First-principles data

Within PBE, WMo in Cmmm, no. 65 (biaxial ε∥ = +3%, (010) plane) is found to have a volume of 16.5 Å³ per atom.
Within PBE, Mg2In2O5 in C2/m, no. 12 is found to have a volume of 12.3 Å³ per atom.